DFT results

With HSE12s, we obtain for a (110) slab of calcium triphosphide (C2/m) (film 10.6 angstroms in thickness) a workfunction of 4.17 eV.
With HSE12s, we obtain for the (010) surface of MnFeGe (Pmmn) (5.7 Å film) a workfunction of 4.40 eV.
With HSEsol, we obtain for a (110) slab of Al$_{2}$Au$_{8}$Mg (C2/m) (film 7.7 angstroms in thickness) a workfunction of 4.94 eV.
Calculations on a (100) slab of InAgAuPd (I$\bar{4}$m2) (film 8.3 angstroms in thickness) with optPBE-vdW yield a workfunction of 4.64 eV.
With DFT (LDA), we obtain for a (100)-oriented slab of PtCo$_{2}$Mo (~7 Å thick, outermost Co replaced by Ir) a workfunction of 5.20 eV.
Calculations on a (110) film of NiFe (about 10 Å thick ({110} on the underlying cubic axes)) with DFT-PBEsol yield a workfunction of 4.27 eV.
With DFT-PBEsol, we obtain for a (010) slab of Sn$_{4}$RhLa$_{2}$ (Amm2) (film 11.5 angstroms in thickness) a workfunction of 3.72 eV.
Calculations on a (11$\bar{2}$0) slab of C40 titanium disilicide (P6$_{2}$22) (film 6.2 angstroms in thickness) with HISS yield a workfunction of 4.11 eV. In the lab, TiSi2 (Fddd) shows a work function of 3.95 eV.
Calculations on a (110) slab of CuNiRu$_{2}$ (P4/mmm) (film 3.6 angstroms in thickness) with r²SCAN+rVV10 yield a workfunction of 4.84 eV.
With DFT (r2SCAN), we obtain for a (100) slab of Cu$_{3}$Pd$_{8}$ (C2/m) (film 8.3 angstroms in thickness) a workfunction of 4.90 eV.
Calculations on a (110) slab of Nb$_{5}$Ta$_{2}$ (I4/mmm) (film 4.6 angstroms in thickness) with DFT-PBEsol yield a workfunction of 4.56 eV.
With DFT-PBEsol, we obtain for the (010) surface of W2Si3Ge (Amm2) (6.9 Å film) a workfunction of 4.42 eV.
With DFT (r2SCAN), we obtain for a (11$\bar{2}$0) slab of alpha-CTa$_{2}$ (film 6.2 angstroms in thickness) a workfunction of 3.56 eV.
With DFT-PBEsol, we obtain for a (110) slab of GaCoRuGe (F$\bar{4}$3m) (film 8.3 angstroms in thickness) a workfunction of 4.90 eV.
With DFT (r2SCAN), we obtain for a (001)-oriented slab of CuZrHfSi$_{4}$ (around 7 Å in thickness, indices relative to the ordered structure's axes) a workfunction of 4.34 eV.
Calculations on a (110) slab of GaZnIr$_{2}$ (P4/mmm) (film 8.5 angstroms in thickness) with TM yield a workfunction of 5.03 eV.
Calculations on the (110) surface of Ba2Zn (I4/mmm) (11.5 Å film) with r²SCAN+SOC yield a workfunction of 2.43 eV.
With DFT-PBEsol, we obtain for a (110)-oriented slab of AlGaPtSc (approximately 12 Å thick, indexed in the ordered unit cell, with Ti on the outermost Sc sites) a workfunction of 3.91 eV.
With HISS, we obtain for the (10-10) surface of CaPd2NiGa4 (R-3m) (3.6 Å film) a workfunction of 4.10 eV.
Calculations on a (11$\bar{2}$0) slab of Cu$_{2}$MgBa (R$\bar{3}$m) (film 6.8 angstroms in thickness) with TM yield a workfunction of 2.94 eV.
With MS0, we obtain for a (110) film of CaLaS2 (about 12 Å thick ({100} on the underlying cubic axes), with Mg for the outermost Ca) a workfunction of 2.31 eV.
With DFT-PBEsol, we obtain for a (001) slab of Co$_{8}$Mo (I4/mmm) (film 7.0 angstroms in thickness) (remark: doubtful) a workfunction of 4.73 eV.
With WC, we obtain for a (100) slab of Bi$_{5}$Ba (Immm) (film 10.1 angstroms in thickness) a workfunction of 3.57 eV.
With DFT-PBEsol, we obtain for the (110) surface of TaNb4Mo5 (P4/mmm) (4.5 Å film) a workfunction of 4.51 eV.
With TM, we obtain for a (100) slab of In$_{6}$Mg$_{2}$Sr (Immm) (film 8.9 angstroms in thickness) a workfunction of 3.77 eV.
Calculations on the (100) surface of LaCo2AsN (Cmcm) (5.6 Å film) with HSEsol (remark: doubtful: this k-mesh is coarse for a metal) yield a workfunction of 3.84 eV.
Calculations on a (110) slab of Ir$_{5}$TiSc$_{4}$ (P4/mmm) (film 8.7 angstroms in thickness) with hybrid DFT (HSE06) yield a workfunction of 4.25 eV.
With SCAN+rVV10, we obtain for a (110) slab of VHf$_{2}$C$_{3}$ (I4/mmm) (film 9.0 angstroms in thickness) a workfunction of 3.82 eV.
With MS-B86bl, we obtain for a (100) slab of Rh$_{2}$SrSiAs (I4mm) (film 4.1 angstroms in thickness) a workfunction of 3.77 eV.
Calculations on a (110) slab of Mo$_{5}$Nb$_{4}$Ti (P4/mmm) (film 6.8 angstroms in thickness) with r²SCAN+rVV10+SOC yield a workfunction of 4.73 eV.
Calculations on a (110) slab of Ga$_{2}$FeY$_{8}$ (C2/m) (film 14.3 angstroms in thickness) with SG4 yield a workfunction of 3.07 eV.
Calculations on a (100) slab of PdV (Pnma) (film 13.8 angstroms in thickness) with DFT (r2SCAN) yield a workfunction of 4.34 eV.